Computed values

Crystal; Space group; System; Theory; Remark; Result
Cu3 S5 Sr2; Immm; -; r²SCAN; -; density of states within about 0.4 eV of the Fermi energy 0.380 states/eV per atom
Cu3 Ni1 Se4; P-43m; -; revTPSS; -; density of states within about 0.4 eV of the Fermi energy 0.828 states/eV per atom
Au2 Ni3 Pd1 Zn2; Fmmm; -; WC; -; "density of states within about 0.4 eV of the Fermi energy 1.012 states/eV per atom; DOS spin polarization near E_F -32.43 %; maximum local spin moment 0.322 Bohr magnetons"
Fe2 Ge1 P1 Y1; I4mm; -; LDA+SOC; -; density of states within about 0.4 eV of the Fermi energy 0.665 states/eV per atom
Cu2 Ga1 Ge1 La1; I4mm; neutral Ga_La defect, 25 atoms per supercell; HSE; -; density of states within about 0.4 eV of the Fermi energy 0.296 states/eV per atom
L12 Pt3Al; -; -; r²SCAN+rVV10; -; density of states within about 0.4 eV of the Fermi energy 0.575 states/eV per atom
In3 Se4; R-3m; Cu_In defect (6-fold site), 1 of 12 replaced; rVV10; doubtful; density of states within about 0.4 eV of the Fermi energy 0.178 states/eV per atom
Hf6 N1 O1; P-31c; P_N defect, 1 of 4 replaced; r²SCAN; -; density of states within about 0.4 eV of the Fermi energy 0.505 states/eV per atom
NbTi2SiC4; P3m1; B substituting for C (next to 3 Si and 1 Ti), 1 in 16; r²SCAN; -; density of states within about 0.4 eV of the Fermi energy 0.308 states/eV per atom
Ta2Se; P4/nmm; Sb substituting for Ta (13-fold site), 25% Sb; OFR2; doubtful: the average over energy may be far from the value at the Fermi level itself, and can even change the other way; density of states within about 0.4 eV of the Fermi energy 0.548 states/eV per atom
Pt2PdAl; P4/mbm; Ir substituting for Pt, 1 in 16; r²SCAN; -; density of states within about 0.4 eV of the Fermi energy 0.528 states/eV per atom
B1 S3 Te4 Y8; R-3m; -; r²SCAN+SOC; -; density of states within about 0.4 eV of the Fermi energy 0.317 states/eV per atom
In1 Pt4 Sr1; F-43m; -; DFT-LDA; -; density of states within about 0.4 eV of the Fermi energy 0.394 states/eV per atom
Al2 As4 In5 N3; R3m; P_As defect (site 4 of 4), doped with 25% phosphorus; v2-sregTM; -; density of states within about 0.4 eV of the Fermi energy 0.062 states/eV per atom
Al1 In2 Mg9; P4/mmm; Ca_Mg defect (site 1 of 4), 1 of 36 replaced; GGA-PBEsol; -; density of states within about 0.4 eV of the Fermi energy 0.418 states/eV per atom
La1 Sb1 Te1 Y1; R3m; neutral V_Sb defect, 28 atoms per supercell; r²SCAN; -; density of states within about 0.4 eV of the Fermi energy 0.500 states/eV per atom
rock-salt CdO; -; S_O defect, 1 of 16 replaced; r²SCAN; doubtful: the average over energy may be far from the value at the Fermi level itself, and can even change the other way; density of states within about 0.4 eV of the Fermi energy 0.144 states/eV per atom
In2 Se1; P6_3/mmc; Cd_In defect, 1 of 16 replaced; HSE; -; density of states within about 0.4 eV of the Fermi energy 0.169 states/eV per atom
Ca1 Ge2 Ir2; I4/mmm; Ru_Ir defect, 1 of 10 replaced; HSE; -; density of states within about 0.4 eV of the Fermi energy 0.236 states/eV per atom
Mg3 Pt2 Zr1; Pmc2_1; -; rev-vdW-DF2; -; density of states within about 0.4 eV of the Fermi energy 0.502 states/eV per atom
Cu1 Ga2 Rh4 Zn1; P4/mmm; neutral Zn_Rh defect, 32 atoms per supercell; HSE12; -; density of states within about 0.4 eV of the Fermi energy 0.263 states/eV per atom
Al5 Mo1; C2/c; -; r²SCAN+SOC; -; density of states within about 0.4 eV of the Fermi energy 0.252 states/eV per atom
Ti3AuAl2; P4/mmm; neutral Al-on-Au antisite, 24-atom cell; GGA-PBEsol; -; density of states within about 0.4 eV of the Fermi energy 0.936 states/eV per atom
Sb3 Sc2 Y3; P6_3/mcm; La_Y defect, doped with 16.7% lanthanum; OFR2; -; density of states within about 0.4 eV of the Fermi energy 0.853 states/eV per atom